Calculated properties

β-Si3N4 [P63/m], Ta on Si's site
functional: r²SCAN
remark: this charge state isn't settled
r_min(Ta–N), charge state q = -4: 1.83 Å
off-centre displacement of the Ta atom at charge -4: 0.76 Å